BaSrMn$_{2}$Sn$_{2}$Sb$_{2}$ in Amm2, No. 38
functional: DFT-PBEsol
net spin moment: 0.7 Bohr magnetons per atom

CoRh$_{2}$In in Fm-3m, No. 225
functional: DFT-PBEsol
net spin moment: 0.7 Bohr magnetons per atom